First-principles data

According to AM05, an AlCuNi(010) slab in Cm (4.1 Å thin film) (remark: doubtful: it includes the strain energy of another functional's geometry) has a surface formation energy of 2.3 J m⁻². At the optB88-vdW level, an InAlSc4N6(010) slab in Pmmn (9.4 Å thin film) (remark: doubtful: it includes the strain energy of another functional's geometry) shows a surface formation energy of 2.7 J m⁻². At the LDA+U level, a VTaO5(010) slab in P21/m (7.4 Å thin film) (remark: doubtful: it includes the strain energy of another functional's geometry) shows a surface formation energy of 0.9 J m⁻². At the WC level, the (100) surface of TiTaSi2 in Immm (3.6 Å film) (remark: doubtful: it includes the strain energy of another functional's geometry) shows a surface formation energy of 2.3 J m⁻². According to PBEsol, a body-centered cubic niobium(110) slab (7.0 Å thin film) (remark: doubtful: it includes the strain energy of another functional's geometry) has a surface formation energy of 2.4 J m⁻². In experiments on Nb (Im-3m), the mean surface energy is 2.1 J/m² (high temperature, printed temperature unit doubtful). At the r²SCAN+rVV10 level, an InCr2(100) slab in I4/mmm (9.0 Å thin film) (remark: doubtful: it includes the strain energy of another functional's geometry) shows a surface formation energy of 2.2 J m⁻². According to r2SCAN, a Ni2AsSb(11-20) slab in P-6m2 (3.8 Å thin film) has a surface formation energy of 0.7 J m⁻². According to EAM (force field), a NiMo(001) slab in P4/nmm (10.9 Å thin film) has a surface formation energy of 2.7 J m⁻². At the CHGNet 0.3.0 (machine-learned potential) level, a zinc blende cadmium telluride(110) slab (11.4 Å thin film) shows a surface formation energy of 0.1 J m⁻². According to r²SCAN+D3(BJ), a Zn3Si2GeN6(10-10) slab in P31m (14.0 Å thin film) (remark: doubtful: it includes the strain energy of another functional's geometry) has a surface formation energy of 1.5 J m⁻². At the PBEsol level, an Al3CuLa(100) slab in I4mm (10.6 Å thin film) shows a surface formation energy of 1.4 J m⁻². At the PBE level, the (11-20) surface of TaNbC in P3m1 (4.7 Å film) (remark: doubtful: it includes the strain energy of another functional's geometry) shows a surface formation energy of 3.3 J m⁻².